Computed values

HBr/Si(100) at a coverage of 5.1 HBr per nm², starting from the clean p(2×2) buckled-dimer surface, simulation cell with a 1.18 nm² cross-section parallel to the surface by r2SCAN+rVV10 (remark: a rebuilt layer, which a real surface needn't reach; from a provisional projection) → mean Br-Si ICOHP (added Br bonded to 1 Si) -6.39 eV, mean Br-Si bond order ICOBI (added Br bonded to 1 Si) 0.93